DFT results

Gd2InSbO7 in Imma, (031) surface; r²SCAN (remark: may be polar); surface energy: 1.36 J/m2
Mg$_{4}$VO$_{5}$ in No. 87; r2SCAN+U; density: 3.99 g/cm³; energy above competing phases: 12 meV/atom
SrV$_{4}$O$_{9}$ in No. 85; derived from Berry phases for the Born charges (r2SCAN); largest principal Born charge of V: 3.70 e
hexagonal MnNiGe in No. 194; r²SCAN; shear modulus: 67 GPa; Young's modulus: 172 GPa
Na2CuAs in Cmcm, (100) surface; r2SCAN+rVV10; ionization potential: 2.40 eV
V6Mo in R-3, (21-30) surface; r²SCAN; work function: 3.97 eV
Mg$_{2}$TiIn$_{4}$ in No. 65; GGA-PBEsol; volume: 21.6 Å³/atom
hexagonal SnAgLa3S7 in P63; r2SCAN+rVV10; density: 5.09 g/cm³; energy above competing phases: -8 meV/atom; cohesive energy: 5.18 eV/atom [experiment: density = 5.158 g/cm³ (hexagonal, X-ray density)]
Ag$_{3}$PSe$_{4}$ in No. 31; r2SCAN+rVV10; density: 5.86 g/cm³; energy above competing phases: 15 meV/atom; cohesive energy: 3.12 eV/atom
ferrous selenate (FeSeO$_{4}$) in No. 63; r2SCAN+U; shear modulus: 36 GPa; Young's modulus: 91 GPa
Y$_{3}$As$_{2}$Te in No. 139; the Boltzmann equation for a metal (r2SCAN, scaled by Ziman's formula, with PBEsol's spin-orbit correction); phonon-limited resistivity at 77 K by Ziman's formula: 3.16 μΩ cm
Cu$_{8}$Fe$_{2}$O$_{5}$(PO$_{4}$)$_{4}$ in No. 5; r2SCAN+U; formation energy: -1.64 eV/atom
YZr$_{2}$Sn in No. 63; r2SCAN+rVV10; density: 6.35 g/cm³; energy above competing phases: -10 meV/atom; cohesive energy: 5.48 eV/atom; states at Fermi level: 0.50 per eV per atom
Ba$_{3}$GaN$_{3}$ in No. 176, (10$\bar{1}$1) face; r²SCAN; surface energy: 0.49 J/m2
La$_{2}$GeCl$_{2}$ in No. 164; r2SCAN+rVV10; formation energy: -2.02 eV/atom
Na$_{2}$MgTl in No. 194; r²SCAN; volume: 28.6 Å³/atom